monoclinic BaSrCu<sub>2</sub>Ge<sub>4</sub> (space group C2/m, #12) ((2,2) superlattice) was studied in PBEsol, where its DOS near E<sub>F</sub> (about ±0.4 eV) equals 0.391 states/eV per atom. rhombohedral Sc<sub>4</sub>RuCuAgGa (space group R3m, #160) ((1,1) superlattice) was studied in r2SCAN-L, where its DOS near E<sub>F</sub> (about ±0.4 eV) equals 0.612 states/eV per atom.